Computed values

When a (2 0 1)-oriented surface of Sn3Pb (space group P-4m2) is calculated with r2SCAN+rVV10, the surface energy is 0.69 J/m².

We ran r²SCAN on a (0 0 1)-oriented surface of Zr15AuO32 (space group I-42m) and found that its surface energy is 1.36 J/m².

We ran r²SCAN on a (2 0 1)-oriented surface of W17Zn18AgN36 (space group P-6m2) and found that its surface energy is 1.66 J/m².

When a (2 1 1)-oriented surface of Y2CaGe4O12 (space group P4/nbm) is calculated with r²SCAN (remark: perhaps lowered by a distortion), the surface energy is 1.29 J/m².

We ran r²SCAN on a (1 1 1)-oriented surface of CoAcC2 (space group Amm2) (NSP calculation) and found that its surface energy is 1.10 J/m².

We ran r²SCAN on a (1 0 1)-oriented surface of Ir2Mn (space group Cm) and found that its surface energy is 2.38 J/m².

We ran r²SCAN on a (1 0 0)-oriented surface of galena (lead sulphide) (space group Fm-3m) and found that its surface energy is 0.25 J/m².

When a (4 1 1)-oriented surface of Ni4Ca3Ge4 (space group I-43m) (NSP calculation) is calculated with r²SCAN, the surface energy is 1.22 J/m².

When the (211) surface of Hf3Al3N (space group Fd-3m) is calculated with r²SCAN, the surface energy is 1.89 J/m².

We ran r²SCAN on a (0 0 1)-oriented surface of Hg3Mg8SrS12 (space group P1) and found that its surface energy is 0.47 J/m².

We ran r2SCAN+rVV10 on a (0 0 1)-oriented surface of Zn3O(SO4)2 (zinc oxysulphate) (space group P21/m) (remark: perhaps lowered by a distortion) and found that its surface energy is 0.72 J/m².

When a (1 1 2)-oriented surface of Cu4Hf3 (space group I4/mmm) is calculated with r²SCAN, the surface energy is 2.00 J/m².

When a (3 1 0)-oriented surface of GaBF4 (space group I-42m) is calculated with r²SCAN (remark: perhaps lowered by a distortion), the surface energy is 0.05 J/m².

We ran r²SCAN on a (1 1 0)-oriented surface of SnCdCu2Te4 (space group I-4) and found that its surface energy is 0.38 J/m².

We ran r²SCAN on the (001) surface of Pb2CrO5 (space group C2/m) (no spin) and found that its surface energy is 0.33 J/m².

When a (1 1 -3)-oriented surface of Ga2Ag5 (space group C2/c) is calculated with r²SCAN, the surface energy is 0.88 J/m².

We ran r²SCAN on a (1 1 0)-oriented surface of GaPd2LaSi (space group P4/nmm) and found that its surface energy is 1.29 J/m².

We ran r²SCAN on a (1 0 -1)-oriented surface of Cu3(AsO4)2 (cupric arsenate) (space group P-1) and found that its surface energy is 0.79 J/m².

We ran r²SCAN on the (01-2) surface of γ-CuMoO4 (space group P-1) and found that its surface energy is 0.36 J/m².

We ran r²SCAN on a (0 0 1)-oriented surface of InSc3S6 (space group C2/c) and found that its surface energy is 0.50 J/m².

When the (10-1) surface of OsIn32As7P24 (space group P2) is calculated with r2SCAN+rVV10, the surface energy is 0.79 J/m².

We ran r2SCAN+rVV10 on a (1 0 0)-oriented surface of Sn6Co4Sm (space group I-42m) and found that its surface energy is 1.23 J/m².

We ran r2SCAN+rVV10 on the (100) surface of Sr2Pd2Sb (space group C2/c) and found that its surface energy is 0.85 J/m².

When a (3 0 1)-oriented surface of Ti3B2 (space group P4/mbm) is calculated with r²SCAN, the surface energy is 2.65 J/m².

We ran r²SCAN on a (1 1 2)-oriented surface of Bi3Ca5O (space group I4/mcm) and found that its surface energy is 0.62 J/m².

When a (1 1 1)-oriented surface of MnTi3B4 (space group Pmmm) is calculated with r²SCAN, the surface energy is 2.94 J/m².

We ran r²SCAN on a (21-31)-oriented surface of Ga6Ni4Nd (space group P-6m2) (NSP calculation) and found that its surface energy is 1.44 J/m².

We ran r²SCAN on a (0 1 0)-oriented surface of RuMo2B2 (space group Pnnm) and found that its surface energy is 2.88 J/m².

We ran PBEsol on the (110) surface of InSb2Se (space group P4/mmm) and found that its surface energy is 0.27 J/m².

When a (0001)-oriented surface of Ga2Bi2Te5 (space group P-3m1) is calculated with LDA, the surface energy is 0.14 J/m².

We ran r²SCAN on a (11-21)-oriented surface of OsZrGe (space group P-62m) and found that its surface energy is 1.83 J/m².

We ran r2SCAN+rVV10 on a (0 1 0)-oriented surface of Al8In3RuSb12 (space group P1) (remark: perhaps lowered by a distortion) and found that its surface energy is 0.74 J/m².